DFT results

C₁₈H₂₀N₂NiO₄ (P1̄) was studied in HSE06, where its computed direct band gap equals 3.28 eV and its computed E_gap with SO coupling equals 3.25 eV.
ScPd2In3 (Pmc21) was studied in r2SCAN, where its width of the hyperbolic frequency range equals 0.04 eV and its interband ε2 averaged over 800–2500 nm equals 50.
CrRu₅Si₄ (P4/mmm) was studied in r²SCAN+SOC, where its magnetic anisotropy energy density equals 0.29 MJ/m³ and its E_MAE equals 0.23 meV per magnetic atom.
Within r²SCAN+U, perovskite KCoF₃ is found to have a valence-band separation Ev1 − Ev2 within the VBM spin channel of 0.00 eV.
Within r2SCAN, Sr₂ScPd₃Sb₄ (P4̄m2) is found to have an interband contribution to ε2 at 0.5 eV of 22, an interband contribution to ε2 at 0.75 eV of 12, an interband contribution to ε2 at 1 eV of 12, an interband contribution to ε2 at 1.25 eV of 11, an interband contribution to ε2 at 1.5 eV of 8.8 and an interband contribution to ε2 at 2 eV of 8.9.
Within r2SCAN, UNSe (P4/nmm) is found to have a dNN(U–N) of 2.26 angstrom and a dNN(U–Se) of 3.04 angstrom.
Within r²SCAN+rVV10, NaNpBr₅ (C2/c) is found to have a magnetization M of 0.00 μ_B/atom.
Within r2SCAN, Cu₃InS₄ (Pmn2₁) is found to have a Re(ε) at 633 nm of 1.4 and an imaginary permittivity ε″ at 633 nm of 0.77.
beta-Ti₃Au was studied in r2SCAN, where its density of states at the Fermi energy including spin-orbit interaction equals 0.85 per eV per atom.
Within r²SCAN+rVV10, LiPb₂Br₄Cl (C2/m) is found to have a cell volume per atom of 26.6 A^3/atom.
Nb₃Sb(PO₄)₆ (R3) was studied in r2SCAN, where its electron effective mass m* equals 7.40 m0.
CoMn₂Se₄ (C2/m) was studied in r2SCAN (remark: metallic, and in good metals electrons carry most of the heat), where its B/G ratio equals 2.40, its speed of sound (longitudinal) equals 4.32 km s⁻¹, its S-wave velocity VS equals 2.24 km s⁻¹, its average sound velocity equals 2.50 km s⁻¹, its ΘD equals 280 K and its minimum lattice contribution to the thermal conductivity equals 0.69 W/(m K).
CuInGa (P4/nmm) was studied in r2SCAN, where its maximum ρλ over the transport axes equals 10.0 ×10⁻¹⁶ Ω m².
RbTiVS₄ (Cm) was studied in r²SCAN shifted to the HSE06 gap, where its n(589 nm) at 3° from c equals 2.46, its index of refraction along b at a wavelength of 589 nm equals 1.95 and its RI at 589 nm (almost normal to the bc plane) equals 2.51.
Within HSE06, Ba₅Sb₂AsO (Cmc2₁) is found to have a computed direct band gap of 0.67 eV.
Within HSE06, V₄Rh₅Sb₅ (I4̄) is found to have a computed band gap of 1.25 eV.
NbMoIr6 (P-6m2) was studied in r2SCAN, where its cell volume per atom equals 14.6 A^3/atom.
K₂CaHfSe₄ (P2/m) was studied in r²SCAN+rVV10, where its energy separation ΔE to the next valence band equals 0.19 eV.
Within r2SCAN, Na₂PaMoO₆ (C2/m) is found to have a protactinium 6d occupation number per atom of 1.7, a normalized first moment of the occupied Pa 6d projected density of states about the VBM of -5.04 eV, a protactinium 5f occupation number per atom of 1.5, a normalized first moment of the occupied Pa 5f projected density of states about the VBM of -3.74 eV, a molybdenum 4d occupation number per atom of 3.5 and a normalized first moment of the occupied Mo 4d projected density of states about the VBM of -5.11 eV.
Within r2SCAN, Pt3Ge (I4/mcm) is found to have a CIELAB lightness L* of 80, a CIELAB a* of 1, a CIE b* of 0.00 and a CIELAB chroma C* of 1.
Within r2SCAN, Nb₆RuPd (I4/mmm) is found to have a CIELAB lightness L* of 85, a CIELAB a* of -1, a CIE b* of 6 and a CIELAB chroma C* of 6.
Within r²SCAN+SOC, Pb₂ZrTiO₆ (P4mm) is found to have a valence-band spin-splitting energy of 1 meV, a valence-band spin-splitting strength αv of 0.07 eV Å, a conduction-band spin splitting Δc of 18 meV and a spin-splitting coefficient αCB of 0.41 eV Å.
Y₂Cu₄P₅ (I4/mmm) was studied in r2SCAN, where its dNN(Cu–P) equals 2.33 angstrom, its dNN(P–P) equals 2.66 angstrom and its dNN(Y–P) equals 2.90 angstrom.
Zr₅TaGe₄ (P4/m) was studied in r2SCAN, where its bare Drude plasma energy equals 3.50 eV, its lowest plasmon energy equals 17.96 eV, its solar absorptance αs (opaque) equals 49 %, its T_vis of a 10 nm film equals 27 %, its width of the hyperbolic frequency range equals 0.00 eV and its interband ε2 averaged over 800–2500 nm equals 27.